triclinic In₅SnSb₃Te in P1 was studied in hybrid DFT (HSE06), where its calculated smallest direct gap equals 0.227 eV.
InGa4Sb5 in Imm2 was studied in PET-OMAD-S (machine-learned potential), where its cell volume per atom equals 29.7 Å^3/atom.
tetragonal AgCu₂AsTe₄ in I4̄2m (-0.8% (001) biaxial strain) was studied in optB88-vdW, where its electronic DOS in a window of about ±0.2 eV centered on the Fermi energy equals 0.299 states/eV per atom.
Within sX-LDA, cubic NiSnSb in F4̄3m is found to have an electronic DOS in a window of about ±0.2 eV centered on the Fermi energy of 0.517 states/eV per atom and a mean Fermi velocity ⟨vF⟩ of 8.546 10⁵ m/s.